{"compound": "TaF5(ads) → TaF4(ads) + F(ads) on Al-terminated Al3Ta(110), CH3-precovered at 7.2 nm⁻²", "system": "1.4 nm² surface supercell", "method": "RPBE//rev-vdW-DF2", "remark": "an adsorbed state may be short-lived; the layer has a lower arrangement that the search missed; the saddle has no imaginary mode on a rigid slab; the layer rearranges into a lower form than its reference; the reactant is unbound in this method, so this means little", "activation energy from the adsorbed reactant [eV]": 0.28}
{"compound": "amorphous Ga-Zn-O with Ga:Zn = 1:5", "system": "O atom (bonded to 1 Ga and 3 Zn; to 1 Ga and 2 Zn without the defect; 3.49 Å from the defect) at interstitial H (charge -1; as a hydroxyl; nearest metals Zn at 2.4 Å, Zn at 2.5 Å, Zn at 2.5 Å, Zn at 2.6 Å and Ga at 2.8 Å)", "method": "HSE06 on r2SCAN geometries", "remark": "such values missed their lab check; a learned potential made the glass; metals trap two of the electrons, and in HSE06 such forms are almost never as stable as charge +1; includes a lasting rearrangement of the glass", "¹⁷O quadrupolar coupling constant C_Q [MHz]": -2.07}
{"compound": "F-terminated wurtzite ZnO(10-10) with 11.9 F/nm²", "system": "ligand transfer F* + SiH4 → H* + SiH3F, which hands H to a top Zn atom (originally bonded to 4 F and 1 O), surface unit cell of 1.34 nm²", "method": "transition-state theory on HSE06-D3(BJ)//r2SCAN+rVV10", "remark": "r2SCAN+rVV10 missed its lab check on barriers; the surface is metastable, as it has a lower form", "log10 of the reaction rate per free site (s⁻¹) from the gas at 1 Torr and 150 °C": -2.1, "log10 of the reaction rate per free site (s⁻¹) from the gas at 1 Torr and 250 °C": -1.2, "log10 of the reaction rate per free site (s⁻¹) from the gas at 1 Torr and 350 °C": -0.6, "log10 of the rate coefficient in s⁻¹ for crossing the activation barrier from the adsorbed state, 150 °C": 4.1, "log10 of the rate coefficient in s⁻¹ for crossing the activation barrier from the adsorbed state, 250 °C": 5.5, "log10 of the rate coefficient in s⁻¹ for crossing the activation barrier from the adsorbed state, 350 °C": 6.5}
{"compound": "pristine tungsten (110) substrate", "system": "O atom (in CO; bonded to C, and to W of the surface) of the adsorbed product of the step Ni(CO)4 → Ni(CO)3* + CO*, adsorption density 0.88 nm⁻²", "method": "RPBE ΔSCF on r2SCAN+rVV10 geometries", "remark": "not checked against measurements; the product may have lower forms", "O 1s BE shift (after adding the work function of the surface without adsorbates, reference: O attached to C in Ni(CO)4 vapor) [eV]": -4.38}
{"compound": "MgO", "space_group": "Fm-3m", "system": "Na on Mg's site next to a vacancy of Mg, charge -1, spin 1, about C2v symmetry, nucleus: Mg with 6 O at 2.04 to 2.15 Å, 2.15 Å from the atom with the most spin, mean of 4 alike", "method": "HSE06", "remark": "the isotropic part lacks core polarization", "isotropic part of the ²⁵Mg hyperfine tensor [MHz]": 1.15, "anisotropic ²⁵Mg hyperfine coupling constant b (A∥ = a + 2b) [MHz]": -0.12}
{"compound": "borophosphosilicate glass with three B and two P to 14 Si (modelled as Si28B6P4O75)", "system": "reaction B-O + CH3OH → B-OCH3 + H-O of one molecule with one B-O bond, at one 1.37 Å bond picked for a low transition state, with the attacked B bonded to 3 O, and the leaving O to 1 B and 1 Si at an angle of 125° to the bond", "method": "rev-vdW-DF2 on r2SCAN+rVV10 geometries", "remark": "the same calculation in r2SCAN+rVV10 missed its lab check on reaction energies; the glass is a bond-switching model", "ΔE_rxn (vs. free molecule + empty glass, negative = favourable) [eV]": -0.10}
{"compound": "fluorinated monoclinic HfO2(-111), with 18.3 F per nm²", "system": "Cl atom (bonded to Al, and to Hf of the surface) of intact adsorbed AlMe2Cl, coverage 0.76 per nm²", "method": "r2SCAN ΔSCF on r2SCAN+rVV10 geometries", "remark": "not checked against measurements; the surface is metastable, as it has a lower form; a bond of the surface opens", "Cl 2p3/2 chemical shift referenced to Cl bonded to Al in gas-phase DMAC (dimethylaluminum chloride) [eV]": -0.08, "initial-state part of the Cl 2p3/2 shift (relative to Cl bonded to Al in gaseous AlMe2Cl) [eV]": 1.36, "final-state (screening) part of the Cl 2p3/2 shift (relative to Cl bonded to Al in gaseous AlMe2Cl) [eV]": -1.44}
{"compound": "reduction of aqueous [GeF(OH)3(H2O)] by 2 electrons to give [GeOF(OH)]²⁻ and 2 H2O", "method": "r2SCAN-D4/SMD//B3LYP-D4 with 12 explicit outer waters", "remark": "the method's mean absolute error on like measurements is 0.30 V", "standard half-cell reduction potential versus SHE [V]": -0.86}
{"compound": "amorphous InGaZnO4 (cooled at 270 K/ps)", "system": "O atom (bonded to 2 In and 2 Zn; to 2 In and 1 Zn without the defect; 2.73 Å from the defect) at an O vacancy with one H 3.0 Å away (charge -1; as H on metal; the missing O was bonded to 1 In, 1 Ga and 1 Zn; the metals nearest to the vacant site are Zn at 1.6 Å, In at 2.0 Å, Ga at 2.5 Å, Zn at 3.1 Å and Zn at 3.5 Å)", "method": "r2SCAN", "remark": "such values missed their lab check; a learned potential made the glass; it may ionize in a larger cell; metals trap two of the electrons, and in HSE06 such forms are almost never as stable as charge +1; includes a lasting rearrangement of the glass", "¹⁷O quadrupolar coupling constant C_Q [MHz]": 1.10, "asymmetry parameter of the nuclear quadrupole interaction": 0.22}
{"compound": "gaseous PCl5", "system": "name: phosphorus pentachloride", "method": "binary-encounter-Bethe (BEB) theory on G0W0 levels//ωB97X-D3(BJ)", "remark": "not checked against measurements", "electron-impact total ionization cross section (TICS) at 12 eV [Å²]": 0.246, "electron-impact total ionization cross section (TICS) at 15 eV [Å²]": 2.60, "electron-impact total ionization cross section (TICS) at 20 eV [Å²]": 7.38, "electron-impact total ionization cross section (TICS) at 30 eV [Å²]": 13.9, "electron-impact total ionization cross section (TICS) at 50 eV [Å²]": 19.1, "electron-impact total ionization cross section (TICS) at 70 eV [Å²]": 19.9}
{"compound": "AuAl2", "space_group": "Fm-3m", "system": "P bound to the Au vacancy, P adjacent to 8 Al", "method": "r2SCAN", "net Bader charge of phosphorus [e]": -2.44, "QTAIM atomic basin volume of P [Å³]": 31.5}
{"compound": "lone V adatom on a suspended h-BN sheet, one layer thick, with one SW defect", "system": "adsorption from the upper side, 72 sheet atoms per supercell", "method": "HSE06+rVV10 on r2SCAN+rVV10 geometries", "remark": "the atom heals the defect", "HOMO energy relative to the vacuum level on the atom's side [eV]": -4.97, "LUMO energy relative to the vacuum level on the atom's side [eV]": -2.38}
{"compound": "Ti", "space_group": "P63/mmc", "system": "Cr replacing Ti at the peak of the γ-surface path for a 1/3[-12-10] displacement on (10-10)", "method": "r2SCAN", "remark": "not checked against measurements; this method probably overstates the magnetism", "segregation energy at the site closest to the fault plane (negative = bound) [eV]": -0.274}
{"compound": "amorphous In-Ga-Zn oxide (In:Ga:Zn = 2:1:2)", "system": "O atom (bonded to 1 In, 1 Ga and 1 Zn; to 1 In, 1 Ga and 2 Zn without the defect; 2.84 Å from the defect) at an O vacancy (charge +2; the missing O was bonded to 1 In, 1 Ga and 1 Zn; nearest metals Zn at 2.7 Å, Zn at 2.7 Å, Ga at 2.8 Å, In at 3.1 Å and Ga at 3.6 Å)", "method": "HSE06 on r2SCAN geometries", "remark": "such values missed their lab check; a learned potential made the glass; includes a lasting rearrangement of the glass; the sign means little, as η is near 1", "¹⁷O quadrupolar coupling constant C_Q [MHz]": -4.85}
{"compound": "the aqueous cleavage of the Si-Ge bond of SiH(GeH3)F-GeH3 (a cluster model of SiGe) by HF", "system": "3 further explicit waters, etchant at 1 mol/L, associative path", "method": "LC-ωPBE-D3(BJ)/SMD//B3LYP-D4", "remark": "this method missed its lab check; ωB97M-V's barriers for Ge and SiGe are far above those from measured etch rates", "ΔG‡(25 °C, largest rise from reactants or any earlier minimum) [kJ mol⁻¹]": 89.4, "common logarithm of the transition-state theory (TST) rate per bond per second in 1 molar etchant at 25 °C": -2.9}
{"compound": "wurtzite AlN", "system": "molybdenum substituting for aluminum, charge 0, spin 1/2, about Cs symmetry, nucleus: Al with 4 N at 1.87 to 1.91 Å, 2.84 Å from the atom with the most spin, mean of 2 alike", "method": "HSE06", "remark": "the ground state is unsure", "aluminum-27 nuclear quadrupole coupling eQV_zz/h [MHz]": -3.51, "nuclear quadrupole coupling asymmetry η": 0.81, "site spin magnetisation (Voronoi-cell integration) [electrons]": 0.009, "s-projected spin magnetization within the atom's PAW sphere [electrons]": 0.002, "d-orbital spin population in the atom's PAW sphere [electrons]": 0.004}
{"compound": "amorphous In-Ga-Zn-O (In:Ga:Zn = 2:1:3)", "system": "O atom (bonded to 3 In and 1 Zn; 3.56 Å from the defect) at an O vacancy (charge 0; the missing O was bonded to 3 In and 1 Zn; nearest metals In at 1.9 Å, Zn at 2.3 Å, In at 2.4 Å, In at 2.5 Å and Zn at 2.8 Å)", "method": "HSE06 on r2SCAN geometries", "remark": "such values missed their lab check; a learned potential made the glass; it may ionize in a larger cell", "¹⁷O quadrupolar coupling constant C_Q [MHz]": 2.65}
{"compound": "CH3CHOH adsorbed on F-precovered Rh(111) with 9.9 F atoms per nm²", "system": "1.01 nm² surface supercell", "method": "optB88-vdW//rev-vdW-DF2", "remark": "the same calculation in rev-vdW-DF2 missed its lab check on clean surfaces; includes a transfer of charge that depends on the cell, and is probably overstated", "formation energy referenced to gas-phase CH4, H2O and H2 [eV]": -0.10}
{"compound": "formation of Mo(NH2NH)(OH)Cl3 from MoOCl3 and N2H4 via gas-phase addition", "method": "ωB97X-D3(BJ)", "entropy of reaction at 298 K and 1 bar [J/(mol K)]": -190.1, "ZPE contribution to the enthalpy of reaction [kJ mol⁻¹]": 8.3}
{"compound": "perovskite-structured NaTaO3", "system": "(110) thin film at a biaxial misfit strain of -2%, Pnma symmetry", "method": "PBEsol", "remark": "not checked against measurements", "lowest optical phonon frequency at q = 0 (20-atom cell, no non-analytic correction) [1/cm]": 53, "Gamma-point frequency of the top optical branch (20-atom cell, nonanalytic term omitted) [1/cm]": 949}
{"compound": "Pt(111)/Pca2_1-Hf0.5Zr0.5O2(111)/Pt(111) junction in short circuit", "system": "6 cation planes thick, ordered alloy, fcc Pt strained to fit the film, abrupt single-domain model, polarization counted from cubic fluorite, with 1/2 H added for each outermost cation at its top interface, polarized away from the top interface", "method": "TASK on r2SCAN+rVV10 geometries", "remark": "the same calculation in HSE06 missed its lab check", "conduction-band offset from the electrode Fermi level (P away from the interface) [eV]": 2.50, "electron barrier Φe at the interface with positive bound polarization charge [eV]": 2.77, "p-type SBH (polarization away from the interface) [eV]": 2.81, "EF − EV at the interface that the polarisation points towards [eV]": 2.54}
{"compound": "O3 on the hydroxylated (001) facet of monoclinic-phase ZrO2 bearing 7.5 bridging OH nm⁻²", "system": "non-dissociative adsorption, θ = 0.93 nm⁻²", "method": "r2SCAN+rVV10", "adsorbate charge state from Bader charge analysis (net charge, electron gain negative) [e]": -0.17, "shift in the local vacuum level above the surface upon adsorption [eV]": -0.10}
{"compound": "amorphous In-Zn-O with In:Zn = 1:2", "system": "O atom (bonded to 1 In and 3 Zn; 3.87 Å from the defect) at interstitial H (charge -1; as a hydroxyl; nearest metals Zn at 2.4 Å, Zn at 2.4 Å, In at 2.6 Å, In at 2.7 Å and Zn at 2.7 Å)", "method": "HSE06 on r2SCAN geometries", "remark": "such values missed their lab check; a learned potential made the glass; it may ionize in a larger cell; metals trap two of the electrons, and in HSE06 such forms are almost never as stable as charge +1; includes a lasting rearrangement of the glass", "¹⁷O quadrupolar coupling constant C_Q [MHz]": -4.15}
{"compound": "diamond cubic Si", "system": "complex formed by a vanadium interstitial defect and a gold substitutional, 0 charge state, spin-1, near-C_3v symmetry", "method": "DD-PBE0 on HSE06 geometries", "total gold spin population [electrons]": -0.09, "total silicon spin population [electrons]": 0.17, "total vanadium spin population [electrons]": 1.93}
{"compound": "reactant complex of the gas-phase ligand exchange Sn(N(CH3)2)4 + SiH2Cl2 → Sn(N(CH3)2)3Cl + SiH2ClN(CH3)2", "system": "total electron spin 0", "method": "r2SCAN-D4//ωB97X-D3(BJ)", "remark": "not checked against measurements", "H(298 K) − ΣH(free reactants, 298 K) [kJ mol⁻¹]": -32.0}
{"compound": "gaseous CHClBrI", "system": "name: bromochloroiodomethane", "method": "binary-encounter-Bethe (BEB) theory on Hartree-Fock orbitals with an ωB97M-V threshold", "remark": "this method missed its lab check", "peak electron-impact TICS [Å²]": 14.0}
{"compound": "WSi2", "system": "surface step with line direction [3-31] on the (110) plane, single-height step on vicinal C11b (5 4 -3), unreconstructed, L_terrace = 10.2 Å, average over Si with 9 neighbours within 3.13 Å", "method": "PBEsol", "z − z_bulk (z along the outward normal of the vicinal surface) [Å]": 0.15, "average bond length change relative to bulk [%]": 1.0}
{"compound": "wurtzite GaN", "space_group": "P63mc", "system": "Zn on Ga's site next to interstitial F, charge 0, atom: Zn with 3 N at 1.93 to 1.99 Å, 1 F at 1.94 Å and 1 Ga at 2.73 Å, part of the defect", "method": "r2SCAN ΔSCF", "remark": "such values missed their lab check, which had only other elements", "Zn 2p core-level shift with respect to Zn_Ga in the -1 charge state [eV]": 1.08, "initial-state term of ΔEB(Zn 2p) (reference: Zn on the Ga site, defect charge -1) [eV]": 1.14, "core-hole screening contribution to the Zn 2p binding-energy shift with respect to substitutional Zn_Ga with charge -1 [eV]": -0.06}
{"compound": "OsAl", "space_group": "Pm-3m", "system": "P trapped at a vacancy of Al, P next to 8 Os and 6 Al", "method": "r2SCAN", "net Bader charge of phosphorus [e]": -0.10, "QTAIM atomic basin volume of P [Å³]": 11.6}
{"compound": "3C-SiC", "space_group": "F-43m", "system": "Co on Si's site, 3C polytype, charge -1, spin 2, about D2d symmetry, nucleus: Co with 4 C at 1.99 Å, part of the defect and with the most spin", "method": "r2SCAN on HSE06 geometries", "remark": "not checked against measurements", "⁵⁹Co NQCC [MHz]": 163}
{"compound": "ZnO (P63mc) with Ge on 6.25% of the Zn sites (2.6×10²¹ cm⁻³)", "system": "periodic array of neutral dopants, at the undoped r2SCAN lattice, site symmetry m, no spin-orbit coupling", "method": "r2SCAN", "remark": "not checked against measurements", "calculated in-gap impurity band centroid above the valence band edge [eV]": 0.81, "calculated E_min − E_VBM for the impurity band in the gap [eV]": 0.27, "calculated upper edge of the dopant-induced band in the gap with respect to the valence-band maximum [eV]": 0.92, "fractional occupancy f of the in-gap impurity band [%]": 100, "degree of localisation on Ge of the impurity band in the gap [%]": 26, "degree of localisation of the in-gap impurity band on the atoms neighbouring Ge [%]": 50}
{"compound": "amorphous In-Ga-Zn-O (In:Ga:Zn = 1:1:2)", "system": "O atom (bonded to 2 In, 1 Ga and 1 Zn; 3.19 Å from the defect) at an O vacancy (charge 0; the missing O was bonded to 1 In and 2 Zn; nearest metals Zn at 1.6 Å, Zn at 1.6 Å, In at 2.1 Å, Zn at 2.8 Å and In at 3.0 Å)", "method": "HSE06 on r2SCAN geometries", "remark": "such values missed their lab check; a learned potential made the glass", "¹⁷O quadrupolar coupling constant C_Q [MHz]": 2.43}